Computed values

Calculations on As$_{N}$ in beta-silicon nitride in P6$_3$/m (charge -3, spin 1/2, on the N site with 3 Si at a mean 1.74 Å, about C1 symmetry, nucleus: Si with 4 N at 1.71 to 1.75 Å, 5.29 Å from the atom with the most spin) with PBEsol on HSE06 geometries (remark: this charge is never the stable one) yield a net spin within the atom's Voronoi cell of 0.004 electrons.
Calculations on F on O's site next to F on O's site in alpha-quartz SiO2 in P3221 (charge -1, spin 1/2, about C1 symmetry, nucleus: Si with 1 F at 1.65 Å, 2 O at 1.70 Å and 1 Si at 2.35 Å, part of the defect and with the most spin) with DFT-HSE06 (remark: this charge is never the stable one) yield a net spin within the atom's Voronoi cell of 0.435 electrons, a PAW-sphere s spin population of the atom of 0.063 electrons, a p contribution to the site's PAW-sphere spin magnetisation of 0.105 electrons and a N$_d$↑ − N$_d$↓ in the atom's PAW sphere of 0.021 electrons.
Calculations on Sc$_{Hf}$ in monoclinic hafnia in P2$_1$/c (charge 0, spin 1/2, about C1 symmetry, nucleus: Hf with 7 O at 2.04 to 2.23 Å, 2.23 Å from the atom with the most spin) with DFT-HSE06 (remark: a lower, rearranged state exists) yield a net spin within the atom's Voronoi cell of -0.012 electrons, a p contribution to the site's PAW-sphere spin magnetisation of -0.001 electrons and a N$_d$↑ − N$_d$↓ in the atom's PAW sphere of -0.011 electrons.
Calculations on the Sn$_{Si}$–H$_{i}$ complex in diamond cubic silicon in Fd-3m (charge 0, spin 1/2, about C3v symmetry, nucleus: Si with 3 Si at 2.34 to 2.35 Å and 1 Sn at 2.55 Å, 2.55 Å from the atom with the most spin, mean of 3 alike) with PBEsol on HSE06 geometries (remark: this charge is never the stable one; sensitive to the k-mesh) yield a net spin within the atom's Voronoi cell of 0.029 electrons.